Calculations on ScZr5 [No. 8] with r2SCAN yield a distance from scandium to the closest atom in its first coordination shell of 3.163 Å and a distance from Sc to its farthest first-shell neighbor of 3.292 Å. Calculations on Y5ScNi2Zn4 [No. 12] with r2SCAN yield a distance from scandium to the closest atom in its first coordination shell of 2.972 Å and a distance from Sc to its farthest first-shell neighbor of 3.467 Å. With r2SCAN, we obtain for Sc2CuC2 [No. 12] a distance from scandium to the closest atom in its first coordination shell of 2.182 Å and a distance from Sc to its farthest first-shell neighbor of 2.483 Å. Calculations on Sc4GeSe3 [No. 13] with r2SCAN yield a distance from scandium to the closest atom in its first coordination shell of 2.642 Å and a distance from Sc to its farthest first-shell neighbor of 2.839 Å.